DFT (r2SCAN) gives a slab model of the (010) surface of Cu$_2$Al$_3$ (≈9-Å-thick layer, film plane {331} in the underlying cubic frame, outermost Al exchanged for Mg) a DOS within ~0.2 eV of E$_F$ of 0.389 states/eV per atom.
DFT (LDA) gives TaMoS$_4$ [Pm, monoclinic] a DOS within ~0.2 eV of E$_F$ of 0.452 states/eV per atom.
rev-vdW-DF2 predicts that a 2D sheet of PtSeTe [P3m1, trigonal] (4L) has a DOS within ~0.2 eV of E$_F$ of 0.321 states/eV per atom.
DFT-PBEsol predicts that the LaNi$_2$Ge$_2$ (100) surface [I4/mmm, tetragonal] (8.3 Å slab) has a DOS within ~0.2 eV of E$_F$ of 0.625 states/eV per atom.
WC predicts that the W (110) surface (6.7 Å slab) has a DOS within ~0.2 eV of E$_F$ of 0.862 states/eV per atom.
DFT-PBE predicts that a (100) film of Mo2SiGe (about 10 Å thick, with V for the outermost Mo) has a DOS within ~0.2 eV of E$_F$ of 0.821 states/eV per atom.
DFT (r2SCAN) predicts that costibite CoSbS [Pmn21] (remark: doubtful) has a DOS within ~0.2 eV of E$_F$ of 0.086 states/eV per atom.
DFT-PBE predicts that the ordered PtGe$_{0.5}$Si$_{0.5}$ (100) surface [Pmn2$_1$, orthorhombic] (3.7 Å slab) has a DOS within ~0.2 eV of E$_F$ of 0.489 states/eV per atom.